Relaxed structures from a DFT study of Si on As's site next to interstitial Li in GaAs (F-43m)

They can include metastable forms and reference structures, such as a clean host or a free molecule. Learned potentials proposed many of the starting structures, and made any amorphous part.

A periodic cell (As127Ga128LiSi), relaxed in HSE06:
257
Lattice="-11.3671 11.3671 11.3671 11.3671 -11.3671 11.3671 11.3671 11.3671 -11.3671" pbc="T T T"
Ga 11.37 8.527 -8.526
Ga 8.527 11.37 -8.526
As 7.114 7.114 -7.109
As 12.788 7.104 -7.105
As 9.949 9.949 -7.106
As 7.104 12.789 -7.105
Ga 5.716 5.717 -5.656
Ga 11.369 5.684 -5.683
Ga 8.532 8.532 -5.681
Ga 5.684 11.369 -5.683
As 7.108 4.257 -4.256
As 4.257 7.108 -4.256
As 9.947 7.105 -4.262
As 15.628 7.103 -4.264
As 7.104 9.947 -4.262
As 12.787 9.945 -4.263
As 7.102 15.629 -4.264
Ga 5.681 2.836 -2.835
Ga 11.367 2.842 -2.842
Ga 17.05 2.842 -2.841
Ga 2.836 5.681 -2.835
Ga 8.528 5.685 -2.838
Ga 14.208 5.681 -2.843
Ga 5.685 8.528 -2.839
Ga 11.367 8.525 -2.839
Ga 2.842 11.367 -2.842
Ga 8.525 11.367 -2.839
Ga 5.681 14.208 -2.843
Ga 2.842 17.05 -2.841
As 7.107 1.42 -1.417
As 12.788 1.422 -1.421
As 18.466 1.421 -1.417
As 4.262 4.262 -1.418
As 9.947 4.261 -1.42
As 15.629 4.262 -1.421
As 1.42 7.107 -1.417
As 7.104 7.104 -1.42
As 12.787 7.1 -1.424
As 4.261 9.947 -1.42
As 9.946 9.946 -1.42
As 1.421 12.788 -1.421
As 7.1 12.787 -1.424
As 4.262 15.629 -1.421
As 1.421 18.467 -1.417
Ga 11.365 0.002 -0.001
Ga 17.048 0.003 0.002
Ga 2.838 2.839 -0.003
Ga 8.526 2.841 0.002
Ga 14.207 2.843 0.001
Ga 5.682 5.683 0.001
Ga 11.365 5.684 0.001
Ga 17.049 5.682 0
Ga 2.841 8.526 0.002
Ga 8.525 8.525 0.002
Ga 14.203 8.518 0.002
Ga 0.002 11.366 -0.001
Ga 5.684 11.366 0.001
Ga 11.362 11.362 0.013
Ga 2.843 14.207 0.001
Ga 8.518 14.203 0.002
Ga 0.003 17.048 0.002
Ga 5.682 17.05 0.001
As 1.421 -1.42 1.419
As 7.102 -1.42 1.422
As 12.787 -1.418 1.421
As 18.473 -1.418 1.42
As -1.421 1.421 1.419
As 4.261 1.42 1.419
As 9.947 1.421 1.422
As 15.627 1.422 1.423
As 1.42 4.262 1.419
As 7.104 4.262 1.421
As 12.787 4.264 1.421
As -1.421 7.103 1.422
As 4.261 7.104 1.421
As 9.945 7.104 1.422
As 15.629 7.102 1.421
As 1.421 9.947 1.422
As 7.104 9.945 1.422
As 12.793 9.939 1.418
As -1.419 12.787 1.421
As 4.263 12.787 1.421
As 9.938 12.793 1.418
As 1.422 15.628 1.423
As 7.101 15.63 1.421
As -1.418 18.473 1.42
Ga 5.681 -2.841 2.842
Ga 11.367 -2.839 2.842
Ga 17.053 -2.832 2.842
Ga 2.841 0 2.84
Ga 8.525 0 2.841
Ga 14.208 0.003 2.842
Ga 0 2.841 2.84
Ga 5.682 2.84 2.84
Ga 11.367 2.843 2.842
Ga 17.049 2.843 2.843
Ga -2.841 5.681 2.842
Ga 2.84 5.682 2.84
Ga 8.524 5.683 2.841
Ga 14.206 5.686 2.844
Ga -0.001 8.525 2.841
Ga 5.683 8.524 2.841
Ga 11.362 8.53 2.844
Ga -2.839 11.367 2.842
Ga 2.843 11.367 2.842
Ga 8.53 11.362 2.844
Ga 0.003 14.208 2.842
Ga 5.686 14.206 2.844
Ga 2.843 17.049 2.843
Ga -2.832 17.053 2.842
As 7.1 -4.26 4.263
As 12.78 -4.261 4.27
As 4.26 -1.42 4.262
As 9.945 -1.421 4.263
As 15.629 -1.418 4.263
As 1.42 1.42 4.261
As 7.104 1.421 4.262
As 12.787 1.422 4.263
As -1.42 4.261 4.262
As 4.26 4.26 4.261
As 9.947 4.264 4.262
As 15.628 4.264 4.263
As -4.26 7.1 4.263
As 1.421 7.104 4.262
As 7.099 7.1 4.262
As 12.787 7.108 4.263
As -1.421 9.945 4.263
As 4.264 9.947 4.262
As 9.939 9.939 4.273
As -4.261 12.78 4.27
As 1.422 12.787 4.263
As 7.108 12.787 4.263
As -1.419 15.629 4.263
As 4.263 15.629 4.263
Ga 5.684 -5.685 5.685
Ga 2.842 -2.842 5.683
Ga 8.525 -2.845 5.683
Ga 14.208 -2.839 5.683
Ga 0.001 0.001 5.684
Ga 5.684 -0.001 5.681
Ga 11.368 -0.001 5.682
Ga -2.842 2.842 5.683
Ga 2.84 2.841 5.68
Ga 8.527 2.842 5.68
Ga 14.208 2.843 5.683
Ga -5.685 5.684 5.685
Ga -0.002 5.684 5.681
Ga 5.681 5.681 5.68
Ga 11.367 5.686 5.683
Ga -2.845 8.525 5.683
Ga 2.842 8.527 5.68
Ga 8.52 8.52 5.68
Ga -0.001 11.368 5.682
Ga 5.686 11.367 5.683
Ga -2.839 14.208 5.683
Ga 2.843 14.208 5.683
As 7.104 -7.106 7.105
As 12.792 -7.102 7.112
As 9.946 -4.264 7.104
As 7.104 -1.422 7.103
As 12.787 -1.421 7.105
As -1.422 1.42 7.104
As 4.262 1.42 7.101
As 9.949 1.422 7.101
As 15.627 1.421 7.103
As 1.42 4.262 7.101
As 7.106 4.263 7.101
As 12.788 4.264 7.103
As -7.106 7.104 7.105
As -1.422 7.105 7.103
As 4.263 7.106 7.101
As 9.945 7.104 7.105
As -4.265 9.946 7.104
As 1.422 9.949 7.101
As 7.104 9.945 7.105
As 12.777 9.939 7.111
As -7.102 12.793 7.112
As -1.421 12.787 7.105
As 4.264 12.788 7.103
As 9.939 12.778 7.111
As 1.421 15.628 7.103
Ga 8.525 -5.686 8.525
Ga 5.684 -2.845 8.522
Ga 11.366 -2.845 8.525
Ga 2.841 0 8.522
Ga 8.532 -0.003 8.518
Ga 0 2.841 8.522
Ga 5.686 2.841 8.515
Ga 11.37 2.842 8.523
Ga -2.846 5.685 8.522
Ga 2.84 5.686 8.515
Ga 8.527 5.683 8.523
Ga -5.686 8.525 8.525
Ga -0.003 8.532 8.518
Ga 5.683 8.528 8.523
Ga 11.369 8.52 8.53
Ga -2.845 11.367 8.525
Ga 2.842 11.37 8.523
Ga 8.52 11.37 8.53
As 9.945 -7.106 9.946
As 7.104 -4.264 9.946
As 4.257 -1.428 9.942
As 9.947 -1.422 9.945
As 1.413 1.413 9.944
As 7.114 1.425 9.936
As -1.428 4.257 9.942
As 4.271 4.271 9.934
As 9.949 4.263 9.944
As -4.264 7.104 9.946
As 1.425 7.114 9.936
As 7.107 7.107 9.943
As -7.106 9.945 9.946
As -1.422 9.947 9.945
As 4.263 9.949 9.944
As 9.945 9.945 9.946
Ga 5.716 -0.029 11.334
Ga 2.845 2.846 11.328
Ga -0.029 5.716 11.334
Ga 8.524 -8.525 11.367
Ga 11.365 -5.685 11.366
Ga 8.528 -2.845 11.365
Ga 8.535 2.841 11.364
Ga 5.688 5.688 11.362
Ga -8.525 8.524 11.367
Ga -2.846 8.528 11.365
Ga 2.84 8.535 11.364
Ga 8.527 8.528 11.367
Ga -5.685 11.366 11.366
As 7.104 -7.105 12.788
As 7.108 -1.428 12.793
As 4.283 1.388 12.767
As 1.387 4.283 12.767
As 7.116 4.271 12.779
As -7.105 7.104 12.788
As -1.428 7.108 12.793
As 4.271 7.116 12.779
Ga 5.681 -2.849 14.214
Li 2.81 2.81 14.24
Ga 5.722 2.845 14.205
Ga -2.849 5.681 14.214
Ga 2.845 5.722 14.205
Ga 2.789 -0.003 14.261
Ga -0.004 2.789 14.261
As 4.265 -1.429 15.625
As -1.429 4.265 15.625
Si 1.384 1.384 15.667
As 4.283 4.283 15.663
Ga 0.006 0.005 17.044
Ga 2.839 -2.837 17.055
Ga 5.669 -0.005 17.055
Ga -2.837 2.839 17.055
Ga 2.789 2.789 17.054
Ga -0.005 5.67 17.055
Ga 2.839 -0.005 19.887
Ga -0.005 2.839 19.887
As 1.42 1.42 21.309
Ga 0 0 22.731

A periodic cell (As127Ga128LiSi), relaxed in DD-r2SCAN (8.6% exact exchange):
257
Lattice="-11.3151 11.3151 11.3151 11.3151 -11.3151 11.3151 11.3151 11.3151 -11.3151" pbc="T T T"
Ga 11.317 8.488 -8.486
Ga 8.487 11.318 -8.486
As 7.081 7.082 -7.076
As 12.729 7.072 -7.071
As 9.903 9.903 -7.072
As 7.071 12.73 -7.071
Ga 11.316 5.658 -5.656
Ga 8.492 8.493 -5.654
Ga 5.658 11.317 -5.656
Ga 5.69 5.691 -5.628
As 7.075 4.238 -4.235
As 18.386 4.242 -4.242
As 4.237 7.076 -4.235
As 9.901 7.072 -4.242
As 15.556 7.07 -4.243
As 7.072 9.902 -4.242
As 12.728 9.899 -4.243
As 9.899 12.728 -4.243
As 7.069 15.557 -4.243
As 4.241 18.386 -4.242
Ga 5.655 2.823 -2.821
Ga 11.314 2.829 -2.828
Ga 16.972 2.829 -2.827
Ga 2.822 5.655 -2.821
Ga 8.488 5.659 -2.824
Ga 14.142 5.655 -2.829
Ga 5.658 8.489 -2.824
Ga 11.314 8.486 -2.825
Ga 2.828 11.315 -2.828
Ga 8.486 11.315 -2.825
Ga 5.654 14.143 -2.829
Ga 2.828 16.972 -2.827
As 7.074 1.414 -1.409
As 12.729 1.415 -1.414
As 18.381 1.415 -1.409
As 4.242 4.243 -1.411
As 9.901 4.242 -1.412
As 15.557 4.242 -1.414
As 1.413 7.075 -1.409
As 7.071 7.071 -1.413
As 12.728 7.067 -1.417
As 4.241 9.901 -1.412
As 9.9 9.9 -1.412
As 1.414 12.729 -1.414
As 7.067 12.729 -1.417
As 4.242 15.557 -1.414
As 1.414 18.382 -1.409
Ga 5.655 -0.001 0
Ga 11.313 0.002 0
Ga 16.969 0.003 0.003
Ga 2.825 2.826 -0.002
Ga 8.486 2.828 0.003
Ga 14.142 2.83 0.002
Ga 5.656 5.656 0.002
Ga 11.313 5.658 0.002
Ga 16.971 5.656 0.001
Ga 2.827 8.487 0.003
Ga 8.485 8.486 0.003
Ga 14.137 8.479 0.003
Ga 0.001 11.313 0
Ga 5.657 11.314 0.002
Ga 11.309 11.31 0.014
Ga 2.83 14.142 0.002
Ga 8.478 14.138 0.003
Ga 0.002 16.97 0.003
Ga 5.655 16.972 0.001
As 1.414 -1.414 1.414
As 7.069 -1.414 1.416
As 12.728 -1.412 1.415
As 18.388 -1.411 1.414
As -1.414 1.415 1.414
As 4.241 1.414 1.414
As 9.901 1.414 1.417
As 15.555 1.416 1.417
As 1.413 4.242 1.414
As 7.071 4.242 1.415
As 12.728 4.244 1.416
As -1.414 7.07 1.416
As 4.241 7.071 1.415
As 9.899 7.071 1.416
As 15.557 7.069 1.415
As 1.414 9.901 1.417
As 7.071 9.9 1.416
As 12.734 9.893 1.412
As -1.413 12.728 1.415
As 4.243 12.729 1.416
As 9.892 12.734 1.412
As 1.415 15.556 1.417
As 7.068 15.558 1.415
As -1.412 18.389 1.414
Ga 5.654 -2.828 2.83
Ga 11.314 -2.826 2.829
Ga 16.975 -2.819 2.83
Ga 2.827 0 2.828
Ga 8.485 0 2.829
Ga 14.142 0.003 2.83
Ga -0.001 2.828 2.828
Ga 5.656 2.827 2.828
Ga 11.314 2.83 2.83
Ga 16.971 2.83 2.831
Ga -2.829 5.655 2.83
Ga 2.827 5.656 2.828
Ga 8.484 5.657 2.829
Ga 14.14 5.66 2.832
Ga -0.001 8.486 2.829
Ga 5.657 8.485 2.829
Ga 11.309 8.491 2.832
Ga -2.826 11.315 2.829
Ga 2.829 11.315 2.83
Ga 8.49 11.31 2.832
Ga 0.002 14.143 2.83
Ga 5.659 14.141 2.832
Ga -2.82 16.975 2.83
Ga 2.83 16.971 2.831
As 7.067 -4.24 4.244
As 4.24 -1.414 4.243
As 9.899 -1.415 4.244
As 15.557 -1.412 4.245
As 1.413 1.414 4.243
As 7.071 1.414 4.243
As 12.728 1.415 4.244
As -1.414 4.241 4.243
As 4.24 4.241 4.242
As 9.901 4.244 4.243
As 15.556 4.244 4.244
As -4.241 7.067 4.244
As 1.414 7.072 4.243
As 7.066 7.067 4.243
As 12.728 7.075 4.245
As -1.415 9.899 4.244
As 4.244 9.901 4.243
As 1.415 12.729 4.244
As 7.075 12.728 4.245
As -1.413 15.557 4.245
As 4.243 15.557 4.244
As 12.721 -4.241 4.252
As 9.893 9.893 4.254
As -4.241 12.721 4.252
Ga 5.657 -5.659 5.659
Ga 2.828 -2.829 5.658
Ga 8.486 -2.832 5.658
Ga 14.143 -2.826 5.658
Ga 0.001 0.001 5.659
Ga 5.658 -0.002 5.656
Ga 11.316 -0.001 5.657
Ga -2.83 2.829 5.658
Ga 2.827 2.828 5.655
Ga 8.487 2.829 5.655
Ga 14.143 2.83 5.658
Ga -5.66 5.658 5.659
Ga -0.002 5.658 5.656
Ga 5.654 5.655 5.655
Ga 11.315 5.66 5.658
Ga -2.832 8.486 5.658
Ga 2.828 8.488 5.655
Ga 8.48 8.481 5.655
Ga -0.001 11.316 5.657
Ga 5.66 11.315 5.658
Ga -2.826 14.143 5.658
Ga 2.829 14.143 5.658
As 12.734 -7.069 7.08
As 9.9 -4.245 7.072
As 7.072 -1.415 7.071
As 12.728 -1.415 7.074
As 4.242 1.413 7.07
As 9.903 1.415 7.069
As 15.555 1.414 7.071
As 1.413 4.242 7.07
As 7.073 4.243 7.069
As 12.729 4.244 7.072
As -1.416 7.072 7.071
As 4.243 7.074 7.069
As 9.899 7.072 7.073
As -4.245 9.9 7.072
As 1.415 9.904 7.069
As 7.071 9.9 7.073
As 12.718 9.893 7.08
As -7.07 12.734 7.08
As -1.415 12.728 7.074
As 4.244 12.73 7.072
As 9.893 12.719 7.08
As 1.414 15.556 7.071
Ga 8.485 -5.66 8.487
Ga 5.658 -2.833 8.484
Ga 11.314 -2.832 8.487
Ga 2.828 -0.001 8.483
Ga 8.492 -0.003 8.48
Ga -0.001 2.828 8.483
Ga 5.66 2.827 8.477
Ga 11.318 2.829 8.485
Ga -2.834 5.659 8.484
Ga 2.827 5.66 8.477
Ga 8.488 5.657 8.484
Ga -5.66 8.486 8.487
Ga -0.004 8.493 8.48
Ga 5.657 8.488 8.484
Ga 11.317 8.481 8.492
Ga -2.832 11.315 8.487
Ga 2.828 11.318 8.485
Ga 8.48 11.317 8.492
As 9.899 -7.073 9.902
As 7.071 -4.245 9.902
As 4.237 -1.422 9.897
As 9.901 -1.415 9.901
As 1.406 1.406 9.899
As 7.081 1.418 9.891
As -1.423 4.238 9.897
As 9.903 4.243 9.899
As 4.251 4.251 9.889
As -4.245 7.071 9.902
As 1.418 7.082 9.891
As 7.074 7.074 9.898
As -7.074 9.9 9.902
As -1.416 9.902 9.901
As 4.243 9.904 9.899
As 9.899 9.9 9.901
Ga 11.315 -11.315 11.313
Ga 8.484 -8.486 11.316
Ga 11.313 -5.659 11.315
Ga 8.488 -2.833 11.314
Ga 5.69 -0.029 11.282
Ga 2.832 2.832 11.276
Ga 8.495 2.827 11.312
Ga -0.03 5.691 11.282
Ga 5.662 5.662 11.311
Ga -8.487 8.485 11.316
Ga -2.833 8.489 11.314
Ga 2.827 8.496 11.312
Ga 8.488 8.488 11.316
As 7.071 -7.073 12.731
As 7.075 -1.422 12.735
As 4.264 1.38 12.708
As 1.379 4.265 12.708
As 7.083 4.251 12.721
As -7.073 7.071 12.731
As -1.423 7.076 12.735
As 4.251 7.084 12.721
Ga 5.655 -2.836 14.15
Ga 5.696 2.832 14.141
Ga -2.837 5.655 14.15
Ga 2.832 5.697 14.141
Ga 2.775 -0.003 14.197
Ga -0.004 2.776 14.197
Li 2.801 2.802 14.171
As 4.245 -1.422 15.554
Si 1.375 1.376 15.597
As -1.423 4.246 15.554
As 4.265 4.265 15.593
Ga 2.826 -2.824 16.978
Ga 0.005 0.005 16.968
Ga 5.643 -0.005 16.978
Ga -2.825 2.826 16.978
Ga 2.775 2.776 16.976
Ga -0.006 5.644 16.978
Ga 2.826 -0.005 19.797
Ga -0.006 2.826 19.797
As 1.413 1.413 21.213

A periodic cell (As127Ga128LiSi), relaxed in r2SCAN:
257
Lattice="-11.3357 11.3357 11.3357 11.3357 -11.3357 11.3357 11.3357 11.3357 -11.3357" pbc="T T T"
Ga 11.338 8.503 -8.501
Ga 8.503 11.339 -8.501
As 7.094 7.095 -7.089
As 12.753 7.084 -7.084
As 9.921 9.922 -7.085
As 7.084 12.753 -7.084
Ga 11.337 5.669 -5.666
Ga 8.508 8.508 -5.664
Ga 5.668 11.338 -5.666
Ga 5.701 5.702 -5.638
As 15.585 7.083 -4.251
As 12.751 9.917 -4.25
As 9.917 12.752 -4.25
As 7.082 15.585 -4.251
As 7.088 4.245 -4.243
As 18.419 4.249 -4.25
As 4.244 7.089 -4.243
As 9.919 7.085 -4.249
As 7.084 9.92 -4.249
As 4.249 18.42 -4.25
Ga 5.665 2.828 -2.826
Ga 11.335 2.834 -2.833
Ga 17.002 2.834 -2.832
Ga 2.827 5.665 -2.826
Ga 8.504 5.669 -2.83
Ga 14.168 5.665 -2.834
Ga 5.668 8.504 -2.83
Ga 11.335 8.502 -2.831
Ga 2.834 11.335 -2.833
Ga 8.501 11.335 -2.831
Ga 5.665 14.169 -2.834
Ga 2.834 17.003 -2.832
As 7.087 1.416 -1.412
As 12.752 1.418 -1.416
As 18.415 1.417 -1.412
As 9.919 4.25 -1.415
As 4.25 4.25 -1.414
As 15.585 4.25 -1.416
As 1.416 7.087 -1.412
As 7.084 7.084 -1.415
As 12.751 7.08 -1.419
As 4.249 9.919 -1.415
As 9.918 9.918 -1.415
As 1.417 12.752 -1.416
As 7.08 12.752 -1.419
As 4.25 15.585 -1.416
As 1.417 18.415 -1.412
Ga 5.665 -0.002 0
Ga 11.333 0.002 0
Ga 17 0.003 0.003
Ga 2.83 2.831 -0.002
Ga 8.502 2.833 0.003
Ga 14.167 2.835 0.002
Ga 5.666 5.667 0.002
Ga 11.334 5.668 0.002
Ga 17.002 5.666 0.001
Ga 2.832 8.502 0.003
Ga 8.5 8.501 0.003
Ga 14.163 8.494 0.003
Ga 0.001 11.334 0
Ga 5.668 11.334 0.002
Ga 11.33 11.33 0.014
Ga 2.835 14.168 0.002
Ga 8.494 14.164 0.003
Ga 0.003 17.001 0.003
Ga 5.666 17.002 0.001
As 1.417 -1.416 1.416
As 7.082 -1.416 1.418
As 12.751 -1.415 1.418
As 18.422 -1.414 1.417
As -1.417 1.417 1.416
As 4.249 1.416 1.416
As 9.919 1.417 1.419
As 15.584 1.418 1.42
As 1.416 4.25 1.416
As 7.084 4.25 1.418
As 12.751 4.252 1.418
As -1.417 7.083 1.418
As 4.249 7.084 1.418
As 9.917 7.084 1.419
As 15.586 7.082 1.418
As 1.416 9.919 1.419
As 7.084 9.918 1.419
As 12.757 9.911 1.415
As -1.415 12.751 1.418
As 4.251 12.752 1.418
As 9.911 12.758 1.415
As 1.418 15.584 1.42
As 7.081 15.586 1.418
As -1.414 18.422 1.417
Ga 5.665 -2.833 2.835
Ga 11.335 -2.831 2.835
Ga 17.006 -2.824 2.835
Ga 2.833 0 2.833
Ga 8.501 0 2.834
Ga 14.168 0.003 2.835
Ga -0.001 2.833 2.833
Ga 5.666 2.832 2.833
Ga 11.335 2.835 2.835
Ga 17.002 2.835 2.836
Ga -2.834 5.665 2.835
Ga 2.832 5.667 2.833
Ga 8.5 5.667 2.834
Ga 14.166 5.67 2.837
Ga -0.001 8.501 2.834
Ga 5.667 8.5 2.834
Ga 11.33 8.507 2.837
Ga -2.831 11.335 2.835
Ga 2.834 11.336 2.835
Ga 8.506 11.33 2.837
Ga 0.002 14.168 2.835
Ga 5.669 14.166 2.837
Ga -2.825 17.006 2.835
Ga 2.835 17.002 2.836
As 4.248 4.248 4.25
As 7.08 -4.248 4.252
As 12.744 -4.249 4.259
As 4.248 -1.416 4.251
As 9.917 -1.417 4.252
As 15.585 -1.415 4.252
As 1.416 1.416 4.25
As 7.084 1.417 4.251
As 12.751 1.418 4.252
As -1.417 4.249 4.251
As 9.919 4.252 4.251
As 15.585 4.252 4.252
As -4.249 7.08 4.252
As 1.416 7.084 4.251
As 7.079 7.08 4.251
As 12.751 7.088 4.252
As -1.418 9.917 4.252
As 4.251 9.919 4.251
As 9.911 9.911 4.262
As -4.249 12.744 4.26
As 1.417 12.752 4.252
As 7.088 12.751 4.252
As -1.415 15.586 4.252
As 4.251 15.585 4.252
Ga 5.668 -5.67 5.67
Ga 2.834 -2.834 5.668
Ga 8.501 -2.837 5.669
Ga 14.169 -2.831 5.669
Ga 0.001 0.001 5.669
Ga 5.668 -0.002 5.666
Ga 11.336 -0.001 5.667
Ga -2.835 2.834 5.668
Ga 2.832 2.833 5.665
Ga 8.503 2.834 5.665
Ga 14.168 2.835 5.668
Ga -5.67 5.668 5.67
Ga -0.002 5.669 5.666
Ga 5.664 5.665 5.665
Ga 11.335 5.671 5.668
Ga -2.838 8.502 5.669
Ga 2.833 8.503 5.665
Ga 8.496 8.496 5.666
Ga -0.001 11.337 5.667
Ga 5.67 11.336 5.668
Ga -2.831 14.169 5.669
Ga 2.834 14.169 5.668
As 12.757 -7.083 7.092
As 9.918 -4.253 7.085
As 7.084 -1.418 7.084
As 12.751 -1.417 7.087
As 4.25 1.416 7.083
As 9.921 1.418 7.082
As 15.584 1.417 7.084
As 1.415 4.25 7.083
As 7.086 4.251 7.082
As 12.752 4.252 7.085
As -1.419 7.085 7.084
As 4.251 7.087 7.082
As 9.917 7.085 7.086
As -4.253 9.919 7.085
As 1.417 9.922 7.082
As 7.084 9.918 7.086
As 12.741 9.911 7.092
As 9.911 12.742 7.092
As -7.084 12.758 7.092
As -1.418 12.752 7.087
As 4.251 12.753 7.085
As 1.416 15.584 7.084
Ga 8.501 -5.67 8.503
Ga 5.668 -2.838 8.499
Ga 11.335 -2.837 8.502
Ga 2.833 0 8.499
Ga 8.508 -0.003 8.495
Ga -0.001 2.833 8.499
Ga 5.67 2.833 8.492
Ga 11.338 2.834 8.5
Ga -2.839 5.669 8.499
Ga 2.832 5.671 8.492
Ga 8.503 5.668 8.5
Ga -5.671 8.501 8.503
Ga -0.004 8.508 8.495
Ga 5.667 8.504 8.5
Ga 11.337 8.496 8.507
Ga -2.838 11.335 8.502
Ga 2.833 11.339 8.5
Ga 8.496 11.338 8.507
As 9.917 -7.086 9.92
As 7.084 -4.252 9.92
As 4.244 -1.425 9.915
As 9.919 -1.418 9.919
As 1.408 1.409 9.917
As 7.094 1.421 9.909
As -1.425 4.245 9.915
As 4.258 4.259 9.907
As 9.921 4.251 9.917
As -4.253 7.084 9.92
As 1.42 7.095 9.909
As 7.087 7.087 9.916
As -7.087 9.918 9.92
As -1.419 9.92 9.919
As 4.251 9.922 9.917
As 9.917 9.918 9.919
Ga 11.335 -11.335 11.333
Ga 8.5 -8.501 11.336
Ga 11.334 -5.67 11.335
Ga 8.504 -2.838 11.335
Ga 5.701 -0.03 11.302
Ga 2.837 2.837 11.297
Ga 8.511 2.833 11.333
Ga -0.03 5.702 11.302
Ga 5.672 5.672 11.331
Ga -8.502 8.5 11.336
Ga -2.839 8.504 11.335
Ga 2.832 8.511 11.333
Ga 8.503 8.504 11.336
As 4.272 1.381 12.731
As 1.381 4.273 12.731
As 7.096 4.259 12.745
As 4.258 7.097 12.745
As 7.084 -7.085 12.754
As 7.088 -1.425 12.759
As -7.086 7.084 12.754
As -1.425 7.089 12.759
Ga 5.665 -2.841 14.176
Ga 2.779 -0.002 14.224
Ga -0.002 2.78 14.224
Li 2.806 2.807 14.197
Ga 5.707 2.837 14.166
Ga -2.842 5.665 14.176
Ga 2.837 5.707 14.166
As 4.252 -1.424 15.582
Si 1.377 1.378 15.626
As -1.425 4.253 15.582
As 4.272 4.273 15.623
Ga 2.831 -2.829 17.009
Ga 0.005 0.006 16.998
Ga 5.653 -0.005 17.009
Ga -2.83 2.831 17.009
Ga 2.779 2.78 17.005
Ga -0.006 5.654 17.009
Ga 2.831 -0.005 19.833
Ga -0.006 2.831 19.833
As 1.415 1.416 21.251
